Calculated properties

LDA run on iron palladium [R-3m], (11-20)-oriented surface, film thickness 9.5 Å finished: density of electronic states g(E) within roughly 0.2 eV on either side of the Fermi level = 0.930 states/eV per atom, spin polarization near EF = -67.08 %, largest on-site spin moment = 3.141 Bohr magnetons
LDA run on CaAl2Si2 [P-3m1] finished: density of electronic states g(E) within roughly 0.2 eV on either side of the Fermi level = 0.134 states/eV per atom
PBE run on Ru2Ir [Immm] finished: density of electronic states g(E) within roughly 0.2 eV on either side of the Fermi level = 1.003 states/eV per atom, average Fermi velocity = 5.661 10⁵ m/s
PBE run on B1 indium nitride, (001)-oriented surface, film thickness 9.3 Å (remark: doubtful) finished: density of electronic states g(E) within roughly 0.2 eV on either side of the Fermi level = 0.062 states/eV per atom
PBEsol run on TaAl3, (100) film, about 8 Å thick, with Ga for the outermost Al finished: density of electronic states g(E) within roughly 0.2 eV on either side of the Fermi level = 0.570 states/eV per atom
optB88-vdW run on Zr2SiGe [Pmn21] finished: density of electronic states g(E) within roughly 0.2 eV on either side of the Fermi level = 0.241 states/eV per atom
LDA run on Nb5Te4 [I4/m] finished: density of electronic states g(E) within roughly 0.2 eV on either side of the Fermi level = 0.584 states/eV per atom
r2SCAN+rVV10 run on PdNiGaAs [Pmn21], (010)-oriented surface, film thickness 11.3 Å finished: density of electronic states g(E) within roughly 0.2 eV on either side of the Fermi level = 0.455 states/eV per atom
r2SCAN run on HfMoN2 [P-6m2] finished: density of electronic states g(E) within roughly 0.2 eV on either side of the Fermi level = 0.417 states/eV per atom, average Fermi velocity = 4.483 10⁵ m/s
LDA run on Ti6C5N [C2/m], (010)-oriented surface, film thickness 4.5 Å finished: density of electronic states g(E) within roughly 0.2 eV on either side of the Fermi level = 0.519 states/eV per atom
LDA run on Au5Ag, (110)-oriented film, ~8 Å slab cut parallel to {210} of the cubic parent structure, with Ni occupying the outermost Au sites (remark: doubtful) finished: density of electronic states g(E) within roughly 0.2 eV on either side of the Fermi level = 0.937 states/eV per atom, spin polarization near EF = -62.93 %
PBEsol run on L12 PtCu3, (111)-oriented surface, film thickness 8.6 Å finished: density of electronic states g(E) within roughly 0.2 eV on either side of the Fermi level = 0.375 states/eV per atom